Computed values

| crystal | symmetry | functional | result |
|---|---|---|---|
| rhombohedral Sn₄Cu₂Rh | R3̄m | r2SCAN meta-GGA | CIELAB lightness 82; CIELAB a* 2; color parameter b* -5; CIELAB chroma C* 6 |
| monoclinic ZrHfO | P2₁/c | r2SCAN meta-GGA | interband part of Im ε(ω) at a photon energy of 3 eV 14; interband part of Im ε(ω) at a photon energy of 5 eV 8.7 |
| rhombohedral Au₄MgSc₂Ca | R3̄m | r2SCAN meta-GGA | nearest-neighbour bond length d(Mg–Au) 2.75 Å; nearest-neighbour bond length d(Sc–Au) 2.87 Å; nearest-neighbour bond length d(Ca–Au) 3.04 Å |
| triclinic Co₃Sr₄C₅ | P1̄ | r2SCAN meta-GGA | Co 3d electron count per atom (filled states) 7.8; mean energy of the filled cobalt 3d states measured from the valence band edge -2.14 eV; C 2p electron count per atom (filled states) 3.5; mean energy of the filled carbon 2p states measured from the valence band edge -4.49 eV |
| tetragonal InHfSc₁₄ | P4/mmm | r2SCAN meta-GGA | density of states at the Fermi level 1.26 per eV per atom |
| monoclinic Lu₄N₂S₃ | C2/m | r2SCAN meta-GGA | nearest-neighbour bond length d(Lu–N) 2.10 Å; nearest-neighbour bond length d(Lu–S) 2.65 Å |
| ScZr9In2 | P4/mmm | r2SCAN meta-GGA | interband part of Im ε(ω) at a photon energy of 3 eV 14; interband part of Im ε(ω) at a photon energy of 5 eV 7.2 |
| trigonal PdAgKF₆ | P312 | r2SCAN meta-GGA | calculated min. direct gap 1.53 eV |
| rhombohedral La₄C₂S | R3̄m | r²SCAN+rVV10 | interband part of Im ε(ω) at a photon energy of 3 eV 7.6; interband part of Im ε(ω) at a photon energy of 5 eV 4.9 |
| monoclinic YNaGe₂O₆ | C2/c | r²SCAN shifted to the HSE06 gap | index of refraction at 589 nm for light polarized 4° from the c-axis 1.72; refractive index n_b at 589 nm 1.73; n(589 nm) nearly ⊥ bc 1.75 |
| MgCu5Au6 | Immm | r2SCAN meta-GGA | density of states at the Fermi level 0.29 per eV per atom |
| orthorhombic Pd₈Mn₂S | Immm | r2SCAN meta-GGA | Fermi-level DOS projected onto Mn 3d orbitals (per eV per Mn atom) 0.14; Fermi-level DOS projected onto Pd 4d orbitals (per eV per Pd atom) 0.28; Fermi-level DOS projected onto S 3p orbitals (per eV per S atom) 0.54 |
| cubic CrSbS | P2₁3 | r2SCAN meta-GGA | incompressibility 82 GPa |
| tetragonal MoTi₂Zr | P4/mmm | r2SCAN meta-GGA | nearest-neighbour bond length d(Ti–Mo) 2.70 Å; nearest-neighbour bond length d(Zr–Ti) 3.05 Å |
| tetragonal ordered EuCo₂Ge₀.₅Si₁.₅ | P4mm | r2SCAN meta-GGA | nearest-neighbour bond length d(Co–Si) 2.25 Å; nearest-neighbour bond length d(Co–Ge) 2.32 Å; nearest-neighbour bond length d(Eu–Si) 3.08 Å; nearest-neighbour bond length d(Eu–Ge) 3.09 Å |
| tetragonal Pt₉FeV₂ | P4/mmm | r2SCAN meta-GGA | density of states at the Fermi level with spin-orbit coupling 0.72 per eV per atom; cohesion energy calculated with SO coupling 5.45 eV per atom |
| orthorhombic BiSn₂Ba | Cmcm | r²SCAN+rVV10 | shear modulus 12.4 GPa; elastic modulus 33.2 GPa; ν 0.34; crystal density 7.05 g/cm^3; K 33.6 GPa; A_U 3.2 |
| Ta7Mo | Cmmm | r2SCAN meta-GGA | nearest-neighbour bond length d(Ta–Mo) 2.79 Å; shortest Ta–Ta bond length 2.85 Å |
| monoclinic NpNaO₃ | Cc | r2SCAN meta-GGA | saturation magnetic polarisation J_s 0.33 T |
| tetragonal Al₂RhRu | P4/mmm | r2SCAN meta-GGA | nearest-neighbour bond length d(Rh–Al) 2.58 Å; nearest-neighbour bond length d(Ru–Al) 2.58 Å |
| triclinic C₂H₈Ag₂ClN₅O₃S₂ | P1̄ | r²SCAN+rVV10 shifted to the HSE06 gap | direct absorption edge (α = 1 μm⁻¹) 3.93 eV; calculated offset of the absorption onset above the band gap 0.20 eV; direct absorption edge (α = 10 μm⁻¹) 5.00 eV; α_dir(589 nm) 0.00 per μm; maximum theoretical PV efficiency for a 0.5-micrometer-thick absorber (direct absorption only) 0.1 % |
| monoclinic SnPt₂Pd₂ | C2/m | r2SCAN meta-GGA | real part of the dielectric constant at a wavelength of 633 nm -8.0; imaginary dielectric function ε_2(633 nm) 21 |
| monoclinic AuSbSe₃ | C2/m | r²SCAN+rVV10 | ΔE(VB1–VB2) 0.32 eV |
| orthorhombic Ga₃NiCa₄ | Pmm2 | r2SCAN meta-GGA | interband part of Im ε(ω) at a photon energy of 0.5 eV 45; interband part of Im ε(ω) at a photon energy of 0.75 eV 39; interband part of Im ε(ω) at a photon energy of 1 eV 29; interband part of Im ε(ω) at a photon energy of 1.25 eV 20; interband part of Im ε(ω) at a photon energy of 1.5 eV 18; interband part of Im ε(ω) at a photon energy of 2 eV 12 |